{"compound": "La5Si3", "space_group": "I4/mcm, No. 140", "method": "LAK", "magnetic moment [μB/atom]": 0.11}
{"compound": "awaruite (FeNi3)", "lab value": "saturation moment per atom = 1.2 μB (Cu3Au type, ordered, approximate)", "method": "revTPSS", "magnetic moment [μB/atom]": 1.23}
{"compound": "inverse spinel CoFe2O4", "space_group": "Imma, No. 74", "lab value": "CoFe2O4 (spinel, Fd-3m): saturation moment per atom = 0.529 μB", "method": "HSE06+D3", "remark": "D3 may have made this false", "magnetic moment [μB/atom]": 0.43}
{"compound": "C15 NbCr2", "space_group": "Fd-3m, No. 227", "method": "RPBE", "magnetic moment [μB/atom]": 0.00}
{"compound": "cubic perovskite RbCoF3", "method": "vdW-DF3-opt2", "remark": "in its own antiferromagnetic order", "magnetic moment [μB/atom]": 0.00}
{"compound": "Mo5Ge3", "space_group": "P6_3/mcm, No. 193", "method": "r2SCAN+D4", "remark": "in its own antiferromagnetic order", "magnetic moment [μB/atom]": 0.00}
{"compound": "FeCr2O4", "space_group": "Fd-3m, No. 227", "lab value": "saturation moment per atom = 0.11 μB (spinel)", "method": "r2SCAN0", "remark": "in its own antiferromagnetic order", "magnetic moment [μB/atom]": 0.00}
{"compound": "Td-WTe2", "method": "BLYP", "remark": "it relaxed far from the starting structure", "magnetic moment [μB/atom]": 0.00}